Simulation summary

formula & space group & functional & result \\
\hline
Yb3PbC & Pm-3m & r²SCAN & ρ_calc 10.22 g cm⁻³ \\
intermetallic Pd2Cu7Sn3 & Imm2, No. 44 & r²SCAN & ρ_calc 9.699 g cm⁻³; average nearest-neighbour interatomic distance 2.695 Å; unit-cell parameter a 3.863 Å; c lattice constant 7.704 Å; mean distance between the palladium site and the 12 closest atoms 2.752 Å \\
Gd3Cd7 & Cmmm & GGA-PBEsol & ρ_calc 9.069 g cm⁻³; average nearest-neighbour interatomic distance 3.008 Å; unit-cell parameter a 4.916 Å; cell length b 19.82 Å; c lattice constant 4.731 Å; mean distance between the cadmium site and the 12 closest atoms 3.211 Å \\
Cd2Mg5S4Se3 & R3m, No. 160 & r²SCAN & ρ_calc 3.396 g cm⁻³; average nearest-neighbour interatomic distance 2.490 Å; unit-cell parameter a 4.126 Å; c lattice constant 70.78 Å; mean distance between the magnesium site and the 4 closest atoms 2.502 Å \\